| compound | space group | case | theory | remark | substitutional energy [eV] |
|---|---|---|---|---|---|
| monoclinic BiSb$_{3}$Se$_{4}$Te$_{2}$ | #8 | Cl substituting for Se (site 2 of 4), on 1 of 12 sublattice sites | r²SCAN+D3(BJ) | - | -0.15 |
| tetragonal SnGa$_{4}$Sb$_{2}$Te | #121 | As substituting for Te, on 1 of 4 sublattice sites | SG4 | doubtful: it includes the strain energy of another functional's geometry | 0.23 |
| monoclinic SnFBr | #11 | O substituting for F, on 1 of 12 sublattice sites | rVV10 | doubtful: it relaxed to a cell whose proportions differ from the given one's by over 8% | 1.91 |
| monoclinic yttrium zirconate (Y$_{2}$Zr$_{2}$O$_{7}$) | #12 | N substituting for O (4-fold site), on 1 of 21 sublattice sites | PBEsol | - | 5.62 |
| monoclinic Nb$_{3}$B$_{4}$ | #12 | Se substituting for B (9-fold site), on 1 of 20 sublattice sites | HSE06 | - | 5.13 |
| orthorhombic Ca$_{3}$SiO | #74 | Ta substituting for Ca (10-fold site), on 1 of 18 sublattice sites | HSE06 | doubtful: it includes the strain energy of another functional's geometry | 3.67 |
| tetragonal Ga$_{2}$NiCo$_{2}$IrMn$_{2}$ | #115 | Pt substituting for Ni, on 1 of 4 sublattice sites | PBEsol | - | -0.33 |
| rhombohedral Y$_{2}$CS | #166 | N substituting for C, on 1 of 7 sublattice sites | HSE06 | doubtful: it includes the strain energy of another functional's geometry | -2.65 |